Calculated properties

DFT-r2SCAN run on Pd7InGe2 (space group I4/mmm) finished: colour CIELAB (L*) = 81, colour CIELAB (a*) = 1, colour CIELAB (b*) = 6, colour CIELAB (C*) = 6
DFT-r2SCAN run on CaLa2Mg5 (space group I4/mmm) finished: colour CIELAB (L*) = 84, colour CIELAB (a*) = -2, colour CIELAB (b*) = 6, colour CIELAB (C*) = 6
DFT-r2SCAN run on Ca2Mg2Zn (space group R-3m) finished: colour CIELAB (L*) = 86, colour CIELAB (a*) = 3, colour CIELAB (b*) = -1, colour CIELAB (C*) = 3
DFT-r2SCAN run on La4CoIn3 (space group P4/mmm) finished: colour CIELAB (L*) = 82, colour CIELAB (a*) = -2, colour CIELAB (b*) = 3, colour CIELAB (C*) = 4
DFT-r2SCAN run on BaZr2N3 (space group Immm) finished: colour CIELAB (L*) = 50, colour CIELAB (a*) = 9, colour CIELAB (b*) = -8, colour CIELAB (C*) = 12
r2SCAN+rVV10 run on InZr4S8 (space group R-3m) finished: colour CIELAB (L*) = 61, colour CIELAB (a*) = 0.00, colour CIELAB (b*) = -12, colour CIELAB (C*) = 12
DFT-r2SCAN run on Sc5SiO5 (space group C2/m) finished: colour CIELAB (L*) = 55, colour CIELAB (a*) = 2, colour CIELAB (b*) = -7, colour CIELAB (C*) = 7
DFT-r2SCAN run on Pt6ZnSn (space group P4/mmm) finished: colour CIELAB (L*) = 85, colour CIELAB (a*) = -3, colour CIELAB (b*) = 2, colour CIELAB (C*) = 4
DFT-r2SCAN run on Ba2LaRhO6 (space group Fm-3m) finished: colour CIELAB (L*) = 44, colour CIELAB (a*) = 29, colour CIELAB (b*) = 6, colour CIELAB (C*) = 30
DFT-r2SCAN run on BaAu2In (space group P63/mmc) finished: colour CIELAB (L*) = 80, colour CIELAB (a*) = -5, colour CIELAB (b*) = 13, colour CIELAB (C*) = 14
DFT-r2SCAN run on TiRhIn (space group P-62m) finished: colour CIELAB (L*) = 80, colour CIELAB (a*) = 1, colour CIELAB (b*) = 4, colour CIELAB (C*) = 4
DFT-r2SCAN run on Ti4WRu5 (space group P4/mmm) finished: colour CIELAB (L*) = 81, colour CIELAB (a*) = 0.00, colour CIELAB (b*) = -4, colour CIELAB (C*) = 4
DFT-r2SCAN run on BaMnGe (space group P4/nmm) finished: colour CIELAB (L*) = 74, colour CIELAB (a*) = -5, colour CIELAB (b*) = 3, colour CIELAB (C*) = 6
DFT-r2SCAN run on Ca4PdAl3 (space group Pmm2) finished: colour CIELAB (L*) = 82, colour CIELAB (a*) = 2, colour CIELAB (b*) = 1, colour CIELAB (C*) = 3
DFT-r2SCAN run on MgNi4B4 (space group P42/n) finished: colour CIELAB (L*) = 78, colour CIELAB (a*) = -2, colour CIELAB (b*) = 4, colour CIELAB (C*) = 5
DFT-r2SCAN run on Y2AcS4 (space group Cmcm) finished: colour CIELAB (L*) = 39, colour CIELAB (a*) = -1, colour CIELAB (b*) = -11, colour CIELAB (C*) = 11